Q: What does MVS give for an isolated sheet of ordered WSe0.5Te1.5 [Cm, #8] (4 layers) (remark: doubtful)?
A: The ionization potential is 4.02 eV.

Task: estimate the HSE06 hybrid DFT result for a (100) slab of La2FeAlO6 [I4/m, #87] (8.1 Å film) (remark: not the ground state).
Answer: ionization potential 6.44 eV